{"formula": "ferroelectric orthorhombic zirconia", "case": "P(i)", "xc": "r2SCAN with HSE06 band edges", "remark": "a lower state may be missing; the guest may have taken a host atom's site; the host's gap may be too narrow", "trap level E_t − E_v (−3/+1) [eV]": 3.74, "trap depth E_c − E_t (−3/+1) [eV]": 1.76}
{"formula": "gold", "sg": "#225", "case": "free-standing 2.38 nm thick (111) film, 10 atomic layers", "xc": "PBEsol on rescaled r2SCAN geometries", "remark": "not checked against measurements", "excess energy with respect to bulk at 0 K [eV atom⁻¹]": 0.089, "(E − E_bulk)/A at 0 K (A the nominal surface area) [J m⁻²]": 0.98}